Calculated properties

A Ga atom (bonded to 4 O; 3.67 Å from the defect) at an O vacancy holding two H (charge 0; as two H on metals; the missing O was bonded to 2 Ga and 2 Zn; nearest metals Ga at 1.8 Å, Zn at 2.1 Å, Ga at 2.7 Å, Zn at 2.7 Å and Zn at 3.6 Å) in low-density amorphous structure of InGaZnO4 at 5.24 grams per cubic centimetre was studied in r²SCAN (remark: not checked against measurements; a learned potential made the glass; includes a lasting rearrangement of the glass; with the core hole its sign may differ), where its initial-state Ga 1s binding-energy shift (relative to its element's mean in the defect-free film) equals -0.46 eV and its initial-state Ga 1s binding-energy shift (relative to the same atom without the defect) equals -0.14 eV.

An O atom (bonded to 1 In and 2 Ga; 3.97 Å from the defect) at an O vacancy holding one H (charge +1; as H on metal; the missing O was bonded to 3 Ga; nearest metals Ga at 2.0 Å, Ga at 2.2 Å, Ga at 2.7 Å, Ga at 3.0 Å and Ga at 3.3 Å) in amorphous oxide of In and Ga in the atomic ratio 1:5 was studied in r²SCAN (remark: such values missed their lab check; a learned potential made the glass; includes a lasting rearrangement of the glass), where its quadrupole coupling C_Q of ¹⁷O equals 5.72 MHz and its field-gradient asymmetry η equals 0.73.